DFT results

compound & space group & case & method & remark & formation enthalpy [eV] \\
\hline
Hg3Zn2SeTe4 & Imm2 & neutral Hg vacancy (site 2 of 3), 30-atom cell, from the pure elements & SevenNet-l3i5 (machine-learned potential) & - & 0.8 \\
ScAgSe2 & P-421m & neutral Sc vacancy, 32-atom cell, from the pure elements & GGA-PBEsol & - & 5.8 \\
CrRh2Sn & I4/mmm & neutral Cr vacancy, 32-atom cell, from the pure elements & SevenNet-0 (machine-learned potential) & - & 0.6 \\
Ba5Ga2Al3Sn & P-6m2 & neutral Sn vacancy, 44-atom cell, from the pure elements & LDA & doubtful: it includes the strain energy of another functional's geometry & 2.7 \\
layered MoLiO2 & R-3m & neutral lithium vacancy, 28-atom cell, from the pure elements & optB88-vdW & doubtful: it includes the strain energy of another functional's geometry & 2.5 \\
AgLiCl2 & I-42d & neutral lithium antisite on the silver site, 32-atom cell, from the pure elements & vdW-DF-cx & doubtful: it includes the strain energy of another functional's geometry & -3.0 \\
Al4AsSb3 & I-42m & neutral antimony vacancy (site 3 of 3), 32-atom cell, from the pure elements & GGA-PBEsol & - & 3.4 \\
AgAu5Sb & P4/mmm & neutral silver vacancy, 28-atom cell, from the pure elements & PET-MAD-S 1.6 (machine-learned potential) & - & 0.6 \\
In2Ga4Te5Se & - & neutral Se-on-Te antisite (site 5 of 5) in a sheet, 36-atom cell, from the pure elements & LDA & doubtful: it includes the strain energy of another functional's geometry & -0.3 \\
In4GaNAs4 & I-4 & neutral In vacancy, 30-atom cell, from the pure elements & r²SCAN & - & 4.2 \\
VPt6Pd & P4/mmm & neutral V vacancy, 32-atom cell, from the pure elements & GGA-PBEsol & - & 2.9 \\
Nb6C5N & P-31m & neutral interstitial carbon, 36-atom cell, from the pure elements & MS2 & doubtful: it includes the strain energy of another functional's geometry & 4.1 \\